First-principles data

At the DFT-PBEsol level, ruthenium incorporated on the silicon sublattice at the [1$\bar{1}$0]-axis (112) symmetric tilt grain boundary of C11b-phase MoSi$_2$ (boundary loaded with 1.22 solute atoms per nm²) (remark: not checked against measurements) shows a segregation energy from the same sort of site in bulk MoSi$_2$ (negative if bound) at the most stable site of -2.56 eV.